First-principles data

* Sc3CF3 (R-3): r2SCAN+rVV10 absorption of a small sphere in water (400 to 700 nm) 18 μm²/μm³, absorption of a small sphere in water (700 to 1350 nm) 10 μm²/μm³
* Mg9CaSr2 (R-3m): r²SCAN absorption of a small sphere in water (400 to 700 nm) 23 μm²/μm³, absorption of a small sphere in water (700 to 1350 nm) 3.6 μm²/μm³
* BaGa2Al2 (I4/mmm): r²SCAN absorption of a small sphere in water (400 to 700 nm) 12 μm²/μm³, absorption of a small sphere in water (700 to 1350 nm) 4.6 μm²/μm³
* PaPb2Ba3O9 (P-3m1): r²SCAN absorption of a small sphere in water (400 to 700 nm) 6.1 μm²/μm³, absorption of a small sphere in water (700 to 1350 nm) 2.8 μm²/μm³
* Ta2Nb2In (C2/m): r²SCAN absorption of a small sphere in water (400 to 700 nm) 12 μm²/μm³, absorption of a small sphere in water (700 to 1350 nm) 4.2 μm²/μm³
* Al5SrBa4Ge (P-6m2): r²SCAN absorption of a small sphere in water (400 to 700 nm) 16 μm²/μm³, absorption of a small sphere in water (700 to 1350 nm) 4.6 μm²/μm³
* IrPtTe3 (R-3m): r2SCAN+rVV10 absorption of a small sphere in water (400 to 700 nm) 16 μm²/μm³, absorption of a small sphere in water (700 to 1350 nm) 7.1 μm²/μm³
* CuTlTeSe3 (Cmcm): r2SCAN+rVV10 absorption of a small sphere in water (400 to 700 nm) 16 μm²/μm³, absorption of a small sphere in water (700 to 1350 nm) 3.9 μm²/μm³
* PdBa2Sb2 (C2/m): r2SCAN+rVV10 absorption of a small sphere in water (400 to 700 nm) 17 μm²/μm³, absorption of a small sphere in water (700 to 1350 nm) 7.0 μm²/μm³
* Hf4SiTe5 (C2/m): r2SCAN+rVV10 absorption of a small sphere in water (400 to 700 nm) 16 μm²/μm³, absorption of a small sphere in water (700 to 1350 nm) 5.1 μm²/μm³
* Pd2CuGe4 (R-3m): r²SCAN absorption of a small sphere in water (400 to 700 nm) 14 μm²/μm³, absorption of a small sphere in water (700 to 1350 nm) 3.4 μm²/μm³
* Rh4Mg3B2 (P2/m): r²SCAN absorption of a small sphere in water (400 to 700 nm) 19 μm²/μm³, absorption of a small sphere in water (700 to 1350 nm) 6.2 μm²/μm³
* Pt2MgSc2La (P-3m1): r²SCAN absorption of a small sphere in water (400 to 700 nm) 22 μm²/μm³, absorption of a small sphere in water (700 to 1350 nm) 6.2 μm²/μm³
* ZnAuPdNi (F-43m): r²SCAN absorption of a small sphere in water (400 to 700 nm) 18 μm²/μm³, absorption of a small sphere in water (700 to 1350 nm) 6.2 μm²/μm³
* Sn6InSr2 (Immm): r²SCAN absorption of a small sphere in water (400 to 700 nm) 12 μm²/μm³, absorption of a small sphere in water (700 to 1350 nm) 5.7 μm²/μm³
* GaPdMg3 (Pmmn): r²SCAN absorption of a small sphere in water (400 to 700 nm) 13 μm²/μm³, absorption of a small sphere in water (700 to 1350 nm) 4.3 μm²/μm³